When Ga4Al4N7P [No. 8] is calculated with MACE-MPA-0+D3(BJ) (machine-learned potential), the bulk modulus is 145 GPa.

When a nanosheet of gallium sesquisulfide is calculated with GGA-PBE (remark: doubtful; without LO-TO splitting), the highest zone-center phonon is 327 cm⁻¹.

We ran GGA-PBEsol on Zr6BSnSi [No. 189] (remark: doubtful) and found that its density of states within about 0.4 eV of the Fermi level is 0.728 states/eV per atom.

We ran r²SCAN+D3(BJ) on W3MoS8 [P-6m2] and found that its electron effective mass is 0.65 electron masses.

When CaCeZr2O7 [No. 74] is calculated with GGA-PBE, the longest distance from Ce to its first shell of neighbours is 2.567 Å.

We ran GFN1-xTB (tight binding) on Al3PAs2 [No. 9] and found that its shear modulus (Hill average) is 31.84 GPa, its Young's modulus (Hill average) is 82.69 GPa, its highest zone-centre vibration of the computed cell is 406.6 cm⁻¹, its energy relative to the Imm2 order is -0.322 meV/atom, its Poisson's ratio (Hill average) is 0.298 and its Vickers hardness (empirical estimate) is 4.808 GPa.

We ran PET-OMAD-S (machine-learned potential) on silicon carbide [No. 194] and found that its energy relative to the R3m structure is 725.9 meV/atom.

When MgZnW2O8 [No. 3] is calculated with GGA-PBE, the computed band gap is 3.06 eV.

We ran MEAM (force field) on MnFe2 [No. 12] (+1.2% axial strain in the [001] direction) and found that its volume is 12.0 Å³ per atom.

When Pt3Cu [Pmmm] (-2.4% uniaxial strain along [001]) is calculated with GGA-PBE, the lattice constant a is 2.773 Å, the lattice constant b is 3.962 Å, the lattice constant c is 5.352 Å, the density is 18.32 g/cm³, the mean distance to the nearest neighbour is 2.653 Å and the shortest distance from Pt to its first shell of neighbours is 2.629 Å.

We ran WC+SOC on WSnTe4 [P3m1] (remark: doubtful: the result may have an error that comes from the set-up or the analysis) and found that its density of states within about 0.2 eV of the Fermi level is 0.633 states/eV per atom.

When hexagonal InGaO3 [No. 194] (-1% (0001) biaxial strain) is calculated with mBJ (remark: doubtful), the hole mass (harmonic mean over directions) is 2.056 m_e.